Task: estimate the PBEsol at r2SCAN's lattice result for an Al atom occupying a Sc lattice site paired with a Zr atom occupying a Sc lattice site in cubic scandium(III) oxide in Ia-3, #206 (charge 0, C1 symmetry).
Answer: mean Al–O distance (defect Al to 5 O neighbours) 1.964 angstrom